## rhombohedral ordered Al1.5Ga0.5O3 (R3)
r²SCAN results
remark: doubtful: it includes the strain energy of another functional's geometry
heat of formation: -3.0 eV atom⁻¹

## rhombohedral Hf2CSi (R-3m), under 2 GPa
PBE results
a: 3.293 Å
c: 19.85 Å
density: 10.61 g/cc
mean nearest-neighbor separation: 2.411 Å

## orthorhombic LiCuZrS3 (Cmcm)
PBE results
electron effective mass m*: 0.56 m_0

## wolframite-type ScTaO4 (P2/c)
PBEsol results
modulus of rigidity (Hill average): 74.31 GPa
E_Hill: 196.5 GPa
VRH Poisson's ratio: 0.322
polycrystalline longitudinal sound velocity: 6.380 km s⁻¹
aggregate shear-wave velocity VS: 3.270 km s⁻¹

## orthorhombic Nb2MoReS8 (Pmm2), -0.8% [100] uniaxial strain
PBE+D3(BJ) results
V/N: 18 Å³ per atom

## ZrGeO4 (P-4m2)
WC results
remark: doubtful
directionally averaged hole effective mass (harmonic mean): 1.533 m_0

## rhombohedral ordered RuGe0.125Si0.875 (R3)
SevenNet-l3i5 (machine-learned potential) results
modulus of rigidity (Hill average): 54.28 GPa
E_Hill: 142.4 GPa
single-crystal elastic constant C11: 228.7 GPa
single-crystal elastic constant C12: 87.24 GPa
single-crystal elastic constant C13: 63.52 GPa
single-crystal elastic constant C33: 247.2 GPa

## Li2SrSnS4 (I-42m), at 1 GPa
r²SCAN results
lowest ω_opt(Γ) (< 0 if imaginary): 101.8 cm⁻¹
direction-averaged optical dielectric constant: 4.723
zero-frequency electronic refractive index (directional average): 2.173
Δn (ne − no): -0.031

## monoclinic HfZr2N3 (C2/c)
PBEsol results
heat of formation: -2.0 eV atom⁻¹

## beta-GaN, under 4 GPa
HSE06@PBE results
theoretical VBM–CBM gap: 3.2 eV
expt.: GaN (zincblende, F-43m) at ambient pressure: band gap = 3.3 eV (0 K, direct)

## rhombohedral Hf2Zr2C3N (R-3m)
PBEsol results
DOS near EF (about ±0.2 eV): 0.159 states/eV per atom

## ZnSnN2 (P3m1)
SevenNet-l3i5 (machine-learned potential) results
heat of formation: 0.1 eV atom⁻¹